crystal; case; functional; remark; thermodynamic charge-state transition energy (0/-1) measured from the valence band top of amorphous Al2O3 [eV]
V_O with added F near the a-Al2O3/a-SiO2 interface; within non-crystalline Al2O3, 2.6 Å from interface no. 1; TASK; "one site in one model; a metastable level in HSE06; includes a wider rearrangement of the stack; the same calculation in HSE06 missed its lab check"; 4.26